compound; symmetry; theory; result
Ag2SbTeSe4; C2/c, No. 15; r2SCAN; volume 24.3 Å³ per atom
ScPt12Sn3; P4/mmm, No. 123; r2SCAN; states at the Fermi level 0.41 per eV per atom